Crystal  Space group  Case  Method  Result
Sn4Ge8SeS3Te8  P3m1  -  PBE  ΔE<sub>f</sub> -0.19 eV/atom
GeIn<sub>2</sub>Te<sub>4</sub>  -  substitutional chlorine impurity at the tellurium site (6-fold site) in a sheet, 25% Cl-doped  WC  density of states N(E) averaged over approximately E<sub>F</sub> ± 0.4 eV 0.412 states/eV per atom